Simulation summary

| crystal | case | method | remark | result |
|---|---|---|---|---|
| ring-opening step cyclo[C(CC)CCCHCH]* → CHCHC(CC)CC* on Al/Ru-terminated RuAl(110) | - | harmonic transition-state theory on optB88-vdW//rev-vdW-DF2 | the same calculation in rev-vdW-DF2 missed its lab check on barriers | log10 of the forward rate coefficient in s⁻¹ at 200 °C -1.2; log10 of the forward rate coefficient in s⁻¹ at 300 °C 1.4; log10 of the forward rate coefficient in s⁻¹ at 400 °C 3.2; log10(k_−1/s⁻¹), reverse step, T = 300 °C 6.8 |
| the reaction COH* → CO* + H* on Al/Cu-terminated θ-CuAl2(101) | - | harmonic transition-state theory on rev-vdW-DF2 | this method missed its lab check on barriers | log10 of the forward rate coefficient in s⁻¹ at 200 °C 9.4; log10 of the forward rate coefficient in s⁻¹ at 300 °C 10.0; log10 of the forward rate coefficient in s⁻¹ at 400 °C 10.5; log10 of the reverse rate coefficient in s⁻¹ per surface site at 300 °C, for unit coverages of the reacting species 2.4 |
| reaction Rh(CH₂CHCH₂)(CO)₂* + O* → Rh(CH₂CHCH₂)(CO)* + CO₂* on Rh(111) precovered with 7.9 O per nm² | 1.01 nm² surface supercell | harmonic transition-state theory on rev-vdW-DF2 | this method missed its lab check on clean surfaces' barriers; the layer rearranges into a higher form than its reference, and a lower one may exist; the search may have missed a lower arrangement of the layer; may be too fast, as any rise to the separated fragments isn't counted | log10(k_f/s⁻¹) at 200 °C, per site at unit coverages -0.9; log10(k_f/s⁻¹) at 300 °C, per site at unit coverages 1.6; log10(k_f/s⁻¹) at 400 °C, per site at unit coverages 3.3 |
| CH₃CH₂OH* dissociation to CH₃CH₂O* and H* on the Ir(111) surface at a Cp precoverage of 1.9 nm⁻² | 1.61 nm² surface supercell | harmonic transition-state theory on RPBE//rev-vdW-DF2 | the layer has a lower arrangement that the search missed; the reactant is unbound in this method, so this means little | log10 of the forward rate coefficient in s⁻¹ at 200 °C 6.6; log10 of the forward rate coefficient in s⁻¹ at 300 °C 7.5; log10 of the forward rate coefficient in s⁻¹ at 400 °C 8.3 |
| CH₃CH(CH₃)OH(ads) → CH₃CH(CH₃)O(ads) + H(ads) on Mo(110) at a N(CH₃)₂ precoverage of 4.5 nm⁻² | 1.12 nm² surface supercell | harmonic transition-state theory on optB88-vdW//rev-vdW-DF2 | the same calculation in rev-vdW-DF2 missed its lab check on clean surfaces' barriers; the layer rearranges into a higher form than its reference, and a lower one may exist; may be too fast, as any rise to the separated fragments isn't counted | log10 of the forward rate coefficient in s⁻¹ at 200 °C 7.7; log10 of the forward rate coefficient in s⁻¹ at 300 °C 8.2; log10 of the forward rate coefficient in s⁻¹ at 400 °C 8.6 |
| the reaction CH3I* → CH3* + I* on Si-terminated HfSi(210) (axes b < c < a) | - | harmonic transition-state theory on RPBE//rev-vdW-DF2 | - | log10 of the forward rate coefficient in s⁻¹ at 200 °C 4.0; log10 of the forward rate coefficient in s⁻¹ at 300 °C 5.5; log10 of the forward rate coefficient in s⁻¹ at 400 °C 6.5; log10 of the reverse rate coefficient in s⁻¹ per surface site at 300 °C, for unit coverages of the reacting species -0.1; log10 γ at 300 °C, γ = reaction probability per gas-surface collision -6.6 |
| the reaction Hf(CH3)2Cp2* → Hf(CH3)2(Cp)* + (Cp)* on Hf/N-terminated HfN(100) | - | harmonic transition-state theory on rev-vdW-DF2 | this method missed its lab check on barriers; an adsorbed state has a lower form, perhaps behind a barrier; the saddle is mainly another motion than the bond's breaking | log10 of the forward rate coefficient in s⁻¹ at 200 °C 2.4; log10 of the forward rate coefficient in s⁻¹ at 300 °C 4.1; log10 of the forward rate coefficient in s⁻¹ at 400 °C 5.4 |
| reaction Ru(Me-amd)2(CO)2* → Ru(Me-amd)2(CO)* + CO* on Ru(0001) precovered with 13.2 Al per nm² | 1.59 nm² cell, Me-amd: N,N'-dimethylacetamidinate | harmonic transition-state theory on optB88-vdW//rev-vdW-DF2 | the same calculation in rev-vdW-DF2 missed its lab check on clean surfaces' barriers; the surface itself rearranges; the search may have missed a lower arrangement of the layer; may be too fast, as any rise to the separated fragments isn't counted | log10 of the forward rate coefficient in s⁻¹ at 200 °C -6.8; log10 of the forward rate coefficient in s⁻¹ at 300 °C -4.0; log10 of the forward rate coefficient in s⁻¹ at 400 °C -2.1; log10 γ at 300 °C, γ = reaction probability per gas-surface collision -8.6 |
| cleavage of oxygen from surface-bound CH₃O, with CH₃ and O both staying adsorbed, on NiAl(100) terminated by aluminum | - | harmonic transition-state theory on optB88-vdW//rev-vdW-DF2 | the same calculation in rev-vdW-DF2 missed its lab check on barriers | log10 of the forward rate coefficient in s⁻¹ at 200 °C -0.8; log10 of the forward rate coefficient in s⁻¹ at 300 °C 1.8; log10 of the forward rate coefficient in s⁻¹ at 400 °C 3.6; log10 of the reverse rate coefficient in s⁻¹ per surface site at 300 °C, for unit coverages of the reacting species -11.4 |